Computed values

Calculations on the reaction Ir(MeCp)* + O* → Ir(cyclo[C(CH2)CHCHCHCH])* + OH* on Ir(100) with harmonic transition-state theory on RPBE//rev-vdW-DF2 yield a log10 of the forward rate constant in s⁻¹ (200 °C, per site at unit coverages) of 1.7, a log10 of the forward rate constant in s⁻¹ (300 °C, per site at unit coverages) of 3.5 and a log10 of the forward rate constant in s⁻¹ (400 °C, per site at unit coverages) of 4.9.